Computed values

compound  space group  case  method  remark  result
freestanding Hf₀.₅Zr₀.₅O₂ membrane with (101) faces and 8 cation layers, derived from the polar oIII polymorph (Pca2_1)  -  each surface takes up 3 O as peroxide per 37 Å² cell, polar direction c, Hf and Zr ordered in alternate layers  r2SCAN+rVV10  not checked against measurements  mean cation–O bond length for 3-coordinate O on the negatively polarized surface 2.07 Å; mean atoms-in-molecules (AIM) charge per O atom bonded to 3 cations at the negative (P−) polar face -1.28 e; mean bond length of peroxide O bound to 1 cation (at the polarization's negative face) 2.01 Å; mean Bader charge of peroxide O bound to 1 cation (at the polarization's negative face) -0.56 e; mean bond length of peroxide O bound to 2 cations (at the polarization's negative face) 2.20 Å; mean Bader charge of peroxide O bound to 2 cations (at the polarization's negative face) -0.65 e
TiGe₂  No. 70  cleavage along the (001) plane, C54 crystal, b axis shortest and c longest, split between planes spaced 2.19 Å, leaving titanium and germanium outermost on each half  RPBE on rescaled r2SCAN geometries  not checked against measurements  rigid W_sep (both faces together, unrelaxed) 2.81 J m⁻²; σ_max of the rigid traction–separation curve (estimated at the r²SCAN peak position) 23.5 GPa
CdI2-type HfS₂  -  lithium substitutional on hafnium (Li_Hf)  r2SCAN+rVV10 with HSE06 band edges  a charge may not be stable; a further charge may be stable  highest stable charge state 1 e
H₂ adsorbed on Mo(321) with an Cl precoverage of 7.2 nm⁻²  -  slab area 1.11 × 10⁻¹⁴ cm² per cell  optB88-vdW//rev-vdW-DF2  the same calculation in rev-vdW-DF2 missed its lab check on clean surfaces; it may split as it lands  change in adsorption energy relative to the clean surface (positive = weaker binding) 0.23 eV
nitrogen vacancy near the interface of (0001)-oriented GaN with Al₂SiO₅  -  1.5 Å into GaN from interface 1, Ga-polarity (0001) face of GaN touching Al₂SiO₅, 4 bonds to Ga  HSE06 hybrid DFT  one site in one model; shallow levels aren't counted; the defect moves or rebonds away from this site; includes a wider rearrangement of the stack  stable charge state at the VBM of GaN 3 e; q(EF = E_CBM), GaN -1 e
amorphous GeS2  -  reaction Ge-S + HBr → Ge-Br + H-S of one molecule with one Ge-S bond, at one 2.21 Å bond picked for a low transition state, with the attacked Ge bonded to 4 S, and the leaving S to 2 Ge at an angle of 99° to the bond  PBE0-D3(BJ) on r2SCAN+rVV10 geometries  barely checked against measurements; a learned potential made the glass; probably about 0.2 eV too low, to judge by coupled cluster on molecules; the attacked bond doesn't fully break  saddle-point energy (isolated molecule + pristine glass taken as zero) 0.03 eV; ETS − E(lowest state of the molecule beside the bond) 0.54 eV
tetragonal P4mm KNbO₃(001) slab between two Co-terminated CoAl(001) contacts held at the same potential  -  film of 16 cation layers, bottom termination NbO₂, top termination KO, CsCl-structure CoAl electrodes matched to the film lattice, ideal abrupt interfaces, single-domain, P directed away from the bottom interface, planes numbered from the bottom interface  r2SCAN+rVV10  not checked against measurements  Fermi-level density of states of cation layer 1 0.15 per eV per cation; Fermi-level density of states of cation layer 2 0.0033 per eV per cation; Fermi-level density of states of cation layer 3 0.014 per eV per cation; Fermi-level density of states of cation layer 4 0.00027 per eV per cation; Fermi-level density of states of cation layer 5 0.0016 per eV per cation; Fermi-level density of states of cation layer 6 2.6e-05 per eV per cation
interstitial O near the Si₂N₂O/Si(001) interface  -  4.4 Å into a-Si₂N₂O from interface 1, 2 Si neighbours at q = 0, 3 Si neighbours at q = -2, EF = E_VBM(Si), vs. O₂ molecules  r2SCAN meta-GGA  one site in one model; not checked against measurements  ΔHf (q = -1) 0.35 eV
clean Rh(111) surface  -  band of the rock of CH2 bonded to C and Zn (one mode per cell) at the reacting site after the step ZnEt2 → ZnEt* + Et*, computational cell 1.0 nm² in area  r2SCAN+rVV10  such values missed their lab check in r2SCAN+rVV10; the product may have lower forms  harmonic vibrational frequency 601 cm^-1; vibrational wavenumber in the harmonic approximation with hydrogen exchanged for deuterium 451 cm^-1
amorphous oxide with a metal composition of In:Ga:Zn = 5:1:3  -  In atom (bonded to 5 O; 2.84 Å from the defect) at an O vacancy (charge 0; the missing O was bonded to 3 In and 1 Zn; nearest metals Zn at 1.7 Å, In at 2.0 Å, In at 2.2 Å, In at 2.8 Å and Zn at 3.0 Å)  r2SCAN meta-GGA  such values missed their lab check, which had only other elements; a learned potential made the glass; it may ionize in a larger cell  QCC C_Q for In-115 -307 MHz; electric field gradient asymmetry parameter 0.34
α-cristobalite SiO2(101) with 4.9 single silanols per nm²  -  band of the torsion of OH bonded to Si (mixed with the bend of OH bonded to Hf; the lower in wavenumber of 2 such; one mode per cell) at the reacting site after the step Hf-O-H* + GaMe3 → Hf-O-GaMe2* + CH4 (earlier: HfCl4 binds at O-H and loses Cl as HCl, then H2O replaces the grafted group's Cl with OH, releasing HCl (three times)), 1.6 nm² cell  GGA-PBEsol  such values missed their lab check in r2SCAN+rVV10; the product may have lower forms  harmonic vibrational frequency 853 cm^-1
a single Zr adatom at a close-packed step of W(110)  -  -  transition-state theory on PBEsol with r2SCAN+rVV10's prefactor  the same calculation in r2SCAN+rVV10 missed its lab check on barriers; the prefactor is assumed, and may be tenfold off  interlayer mass-transport rate per path, exchange mechanism, downward, at 25 °C 7.1e-16 s⁻¹; interlayer mass-transport rate per path, exchange mechanism, downward, at 100 °C 2.3e-10 s⁻¹; interlayer mass-transport rate per path, exchange mechanism, downward, at 250 °C 0.00045 s⁻¹; interlayer mass-transport rate per path, exchange mechanism, downward, at 400 °C 1.4 s⁻¹
amorphous In-Ga-O with In:Ga = 1:1  -  In atom (with a share of the trapped electrons; neighbours O at 2.05, 2.10 and 2.13 Å; nearest metal In at 2.75 Å; 1.56 Å from the defect) at an O vacancy with one H 2.5 Å away (charge -1; as H on metal; the missing O was bonded to 3 In; the metals nearest to the vacant site are In at 1.6 Å, In at 1.9 Å, In at 2.2 Å, Ga at 3.2 Å and In at 3.5 Å)  r2SCAN meta-GGA  a learned potential made the glass; metals trap two of the electrons, and in HSE06 such forms are almost never as stable as charge +1  increase in s-electron count within the atomic sphere relative to the same atom without the defect 0.15
bare, distorted (100) surface of cubic TaN  -  surface Ta atom (bonded to 5 N, and to N of the adsorbate; 0.5 Å below the adsorbate-free surface's top heavy atom; one of 3 alike) beside intact adsorbed benzotriazole, θ = 0.65 nm⁻²  r2SCAN ΔSCF on r2SCAN+rVV10 geometries  its lab check passed, but had no case like this; the thin slab distorts; the surface is metastable, as it has a lower form; the slab is probably too thin, so it may be 0.4 eV off  Ta 4f7/2 relative binding energy (substrate line set to zero) -0.09 eV; Ta 4f7/2 core-level shift excluding final-state screening, relative to the same line of the substrate -0.21 eV; final-state term of ΔEB(Ta 4f7/2) relative to the substrate peak 0.12 eV
C  No. 194  cleavage along the (112̄0) plane, layered graphitic form, cut through a 1.23 Å gap between planes of atoms  rev-vdW-DF2 on rescaled r2SCAN+rVV10 geometries  not checked against measurements  rigid W_sep (both faces together, unrelaxed) 12.26 J m⁻²; σ_max in rigid decohesion (estimated at the r2SCAN+rVV10 peak-traction opening) 111.4 GPa
amorphous In-Zn-O with In:Zn = 2:1  -  In atom (bonded to 6 O; 3.86 Å from the defect) at interstitial H (charge -1; as a hydroxyl; nearest metals In at 2.4 Å, In at 2.5 Å, In at 2.6 Å, Zn at 2.6 Å and In at 2.9 Å)  HSE06 on r2SCAN geometries  such values missed their lab check, which had only other elements; a learned potential made the glass; the structure isn't a minimum in HSE06; it may ionize in a larger cell; metals trap two of the electrons, and in HSE06 such forms are almost never as stable as charge +1; includes a lasting rearrangement of the glass  QCC C_Q for In-115 -293 MHz
gas-phase proton-transfer reaction RuHCl(CO)₃ + H₂ → RuH₂(CO)₃ + HCl  -  -  CCSD(T)//ωB97X-D3(BJ)  the same calculation in ωB97M-V missed its lab check on transition metals' reaction enthalpies  H(products) − H(reactants) at 298 K 83.4 kJ/mol
alpha-Al2O3  R-3c  N on O's site, net spin 0 μB at charge +1 and 1 μB at charge 0  DD-r2SCAN  the spin is unsure; a lower electronic state was found; such values missed their lab check  lattice relaxation energy in charge state +1, starting from the relaxed structure of charge state 0 2.14 eV; lattice relaxation energy in charge state 0, starting from the relaxed structure of charge state +1 5.49 eV
Al(acac)(CH₃)₂* → Al(CH₃)₂* + acac* on Pt(111)  -  acac: acetylacetonate  r2SCAN+rVV10//rev-vdW-DF2  the same calculation in rev-vdW-DF2 missed its lab check; a reactant or product has no intact minimum; further bonds break past the saddle  transition-state level on the energy profile, with the gas-phase reactant as zero -1.57 eV
amorphous oxide with a metal composition of In:Ga:Zn = 2:1:3  -  O atom (bonded to 3 In and 1 Zn; 2.96 Å from the defect) at an O vacancy holding one H (charge -1; as H on metal; the missing O was bonded to 2 In and 2 Zn; nearest metals Zn at 1.5 Å, In at 1.7 Å, Zn at 2.1 Å, In at 2.5 Å and In at 3.5 Å)  r2SCAN meta-GGA  not checked against measurements; a learned potential made the glass; it may ionize in a larger cell; metals trap two of the electrons, and in HSE06 such forms are almost never as stable as charge +1; without the cell's charged background, about 0.2 eV higher per unit of positive charge; with the core hole its sign may differ  initial-state O 1s core-level binding energy shift relative to the O average in the defect-free film -0.41 eV; initial-state O 1s core-level binding energy shift relative to the same atom in the defect-free structure -0.05 eV
interstitial O near the interface of SiO2 on Si(001)  -  0.4 Å into the Si from interface 1, bonded to 2 Si at charge +2, bonded to 2 Si at charge -2  HSE06 hybrid DFT  one site in one model; its rebonding leaves an atom further out short of a bond  net spin polarization N↑ − N↓ in charge state -2 0.00 μB; distance from the O atom to its nearest bonded neighbor, Si, in the -2 charge state 1.596 Å; intrinsic atomic orbital charge, O atom, q = -2 -0.93 e
AlTa₂C  No. 194  chlorine interstitial defect (Clᵢ), most stable position, Cl coordination: 2 Ta + 3 Al, Cl source: Cl₂(g)  r2SCAN meta-GGA  not checked against measurements  E_sol (no ZPE) 2.14 eV; solution energy E_sol including zero-point energy 2.18 eV
ferroelectric LiTaO3  R3c  Re on Ta's site  G₀W₀@r2SCAN + r2SCAN relaxation energies  spin-orbit coupling matters here, and is left out; less sure for a partly filled d or f shell; the host's gap is unsure; not converged with the cell's size; not checked against measurements  charge-state transition level (2+/+) referenced to the VBM 2.93 eV
near-interfacial H_i defect in an a-HfO₂/a-SiO₂ stack  -  0.8 Å from interface 1 in a-HfO₂, bonded to 1 O for q = +1 and to 2 Hf for q = -1  HSE06 hybrid DFT  one site in one model; a metastable level; the H stays a proton, with its electrons on the stack's own atoms; this method missed its lab check  defect level (+1/0) above EV of a-HfO₂ 4.87 eV; trap level (+1/0) below EC of a-HfO₂ 0.68 eV; defect level (+1/0) above EV of a-SiO₂ 5.69 eV; trap level (+1/0) below EC of a-SiO₂ 1.78 eV; defect level (0/-1) above EV of a-HfO₂ 2.43 eV; trap level (0/-1) below EC of a-HfO₂ 3.12 eV
MoN  No. 62  bismuth diffusion by exchange with a vacancy, replacing molybdenum, paired with a molybdenum vacancy, axes b < c < a, rich limits from the pure elements or spontaneous vacancy formation, competing compounds not considered  PBEsol on r2SCAN geometries  the same calculation in r2SCAN missed its lab check; the perfect host can distort, which makes this less sure; a structure wasn't relaxed in its final electronic state; diffusion in real samples may be far faster  Q with thermal equilibrium vacancies (Mo-rich limit) 3.26 eV; Q with thermal equilibrium vacancies (N-rich limit) 2.19 eV
the reaction Ti(CH3)Cl3* → Ti(CH2)Cl3* + H* on Al-terminated γ-TiAl(110) precovered with 8.8 H per nm²  -  1.37 nm² cell  harmonic transition-state theory on r2SCAN+rVV10//rev-vdW-DF2  the same calculation in rev-vdW-DF2 missed its lab check on clean surfaces' barriers; the energy of spin polarization is rev-vdW-DF2's; the slab's lower magnetic state isn't used; may be too fast, as any rise to the separated fragments isn't counted  log10 of the forward rate constant in s⁻¹ at 200 °C 0.2; log10 of the forward rate constant in s⁻¹ at 300 °C 2.5; log10 of the forward rate constant in s⁻¹ at 400 °C 4.1
As vacancy with added Cl near the interface of Al₂O₃ on In₀.₅Ga₀.₅As(001) terminated by arsenic  -  distance from interface 1 1.1 Å, within In₀.₅Ga₀.₅As, upper (001) face ending in As and adjoining Al₂O₃  HISS  one site in one model; one charge is only metastable; the glass itself may hold the carrier; includes a wider rearrangement of the stack; its depth differs with its charge; the same calculation in HSE06 missed its lab check  E(+2/0) − EV, with EV of In₀.₅Ga₀.₅As 0.87 eV
Si_Al defect near the interface between amorphous Al₂O₃ and the amorphous SiO₂ beneath it  -  layer: amorphous Al₂O₃, distance from interface 2: 1.0 Å, bonded atoms: 4 O  HSE06 hybrid DFT  one site in one model; one charge is only metastable; the glass itself may hold the carrier; this method missed its lab check  defect level (+1/0) above EV of a-Al₂O₃ 5.83 eV; trap level (+1/0) below EC of a-Al₂O₃ -0.40 eV; defect level (+1/0) above EV of a-SiO₂ 6.32 eV; trap level (+1/0) below EC of a-SiO₂ 1.16 eV; defect level (+1/-1) above EV of a-Al₂O₃ 5.47 eV; trap level (+1/-1) below EC of a-Al₂O₃ -0.04 eV
GaAs  -  oxygen–zinc defect pair (O_As–Zn_Ga), net charge 0 e  r2SCAN meta-GGA  such values missed their lab check; one k-point can split like atoms by about 0.3 eV  initial-state As 3d core-level binding-energy shift relative to the perfect crystal, averaged over 3 atoms 3.2 Å from the defect center -0.25 eV; initial-state As 3d core-level binding-energy shift relative to the perfect crystal, averaged over 2 atoms 4.0 Å from the defect center 0.06 eV; initial-state As 3d core-level binding-energy shift relative to the perfect crystal, averaged over 3 atoms 5.0 Å from the defect center 0.02 eV
amorphous oxide with a metal composition of In:Ga:Zn = 2:3:1  -  12 non-hydroxyl O atoms (those within 4 Å of the defect) at interstitial H (charge -1; as a hydroxyl; nearest metals Ga at 2.5 Å, In at 2.6 Å, In at 2.7 Å, In at 3.0 Å and In at 3.2 Å)  r2SCAN meta-GGA  not checked against measurements; a learned potential made the glass; it may ionize in a larger cell; metals trap two of the electrons, and in HSE06 such forms are almost never as stable as charge +1; without the cell's charged background, about 0.2 eV higher per unit of positive charge  average initial-state O 1s BE shift vs. the same atoms in the defect-free cell -0.12 eV
an As vacancy near the interface of pseudomorphic In0.5Ga0.5P on GaAs(001)  -  7.7 Å into the GaAs from interface 1, at a site bonded to 4 Ga  HSE06 hybrid DFT  one site in one model; this method missed its lab check  E(+1/-1) − EV, with EV of GaAs 0.68 eV; energy from the +1/-1 defect transition level up to the GaAs CBM 0.56 eV; E(+1/-1) − EV, with EV of In₀.₅Ga₀.₅P 1.04 eV; energy from the +1/-1 defect transition level up to the In₀.₅Ga₀.₅P CBM 0.72 eV
a-InGaZnO₄, initially bare, after adding HBr at 3.4 nm⁻²  -  recoil ejection of Br from the surface, outermost Br coordinated to 1 In of the surface, one run after a 4.614 eV kick straight out along the normal, lateral cell area 1.16 nm², 0 K  r2SCAN molecular dynamics  the fragment may still share charge with the slab where its flight was stopped; a learned potential made the glass  mag. moment on the Br (atomic spheres, 16.3 fs) 0.00 μB; mag. moment on the Br (atomic spheres, 32.8 fs) 0.00 μB; mag. moment on the Br (atomic spheres, 50.8 fs) 0.00 μB; mag. moment on the Br (atomic spheres, 73.3 fs) 0.00 μB; mag. moment on the Br (atomic spheres, 97.3 fs) 0.00 μB; mag. moment on the Br (atomic spheres, 124.3 fs) 0.00 μB